DFT results

Q: What does PBEsol give for Pb2SnPd6Ca3 (Immm)?
A: The average distance between Pb and its 6 nearest neighbours is 2.972 Å.

Q: What does r2SCAN give for Pb2SnCa3Se6 (C2/m)?
A: The average distance between Pb and its 6 nearest neighbours is 3.037 Å and the average distance between Sn and its 6 nearest neighbours is 2.992 Å.

Q: What does r2SCAN give for Pb3ZrSr4O12 (P-1)?
A: The average distance between Pb and its 6 nearest neighbours is 2.172 Å.

Task: estimate the PBEsol result for PbSn2Ge3Te6 (P1).
Answer: average distance between Pb and its 6 nearest neighbours 3.183 Å

Q: What does HSE06 give for SrPbBa2O4 (Cmmm)?
A: The average distance between Pb and its 6 nearest neighbours is 2.726 Å.

Task: estimate the r2SCAN result for PbSe2O6 (P21/c).
Answer: average distance between Pb and its 6 nearest neighbours 2.170 Å

Q: What does r2SCAN give for Fe6InPb5 (Imm2)?
A: The average distance between Pb and its 6 nearest neighbours is 2.793 Å.

Q: What does rVV10 give for Pb3GeSe8 (P2/m)?
A: The average distance between Pb and its 6 nearest neighbours is 2.999 Å.